We ran ωB97M-V/SMD//B3LYP-D4 on the first intermediate in the aqueous cleavage of the Sc-O bond of Sc(OH)2(H2O)-OSi(OH)3 (a cluster model of a silicate of Sc) by HF with H3O⁺ (3 further explicit waters, etchant at 1 mol/L, its parts already together, a path on which the metal first binds the new group; at this point: with the bond whole and a new group other than water on the metal) and found that its Sc–O(leaving group) Wiberg bond index is 0.69, its IAO net charge q(Sc) of the central atom is 1.42 e, its IAO-derived partial atomic charge on the O being displaced is -0.98 e and its Sc-F WBO (newly formed bond) is 0.67.